At the HSE03+SOC level, BaPt2Al2 (100) in P4/nmm (6.6 Å thick film) (remark: doubtful: it includes the strain energy of another functional's geometry) shows a surface energy of 0.8 J/m². At the r²SCAN level, Ba4AgGe (001) in C2/c (6.2 Å thick film) shows a surface energy of 0.3 J/m². According to EAM (force field), Fe2Ni3Cu (110) in P4/mmm (10.5 Å thick film) has a surface energy of 1.7 J/m². According to r²SCAN+SOC, the (10-10) surface of BaRh2Sn in P63/mmc (3.9 Å film) (remark: doubtful: it includes the strain energy of another functional's geometry) has a surface energy of 1.2 J/m². According to HSE06, VSnS4 (001) in P2_1/c (12.4 Å thick film) (remark: doubtful: it includes the strain energy of another functional's geometry) has a surface energy of 0.1 J/m². According to r²SCAN+rVV10, Ni2AlP (010) in P2_1/c (8.2 Å thick film) has a surface energy of 1.8 J/m². At the SevenNet-l3i5 (machine-learned potential) level, InAu3Sn (100) in Pmmn (5.5 Å thick film) shows a surface energy of 0.5 J/m². At the PET-MAD-S 1.6 (machine-learned potential) level, the (100) surface of SrMg6La5 in Immm (8.3 Å film) shows a surface energy of 0.8 J/m².